{"compound": "BaZnO2", "space_group": "P3121", "method": "HSE06 with spin-orbit coupling where it matters, averaged at 300 K, over all directions", "direction-averaged hole mass from HSE06 [m_e]": 4.13}
{"compound": "ZnCaOS", "space_group": "P6_3mc", "method": "HSE06 with spin-orbit coupling where it matters, averaged at 300 K, over all directions", "direction-averaged hole mass from HSE06 [m_e]": 1.02}
{"compound": "8H-ZnS", "space_group": "P63mc", "method": "HSE06 with spin-orbit coupling where it matters, averaged at 300 K, over all directions", "direction-averaged hole mass from HSE06 [m_e]": 1.16, "experiment": "ZnS (phase not stated): hole mass = 0.58 m_e"}
{"compound": "InTlS2", "space_group": "R-3m", "method": "HSE06 with spin-orbit coupling where it matters, averaged at 300 K, over all directions", "direction-averaged hole mass from HSE06 [m_e]": 0.36}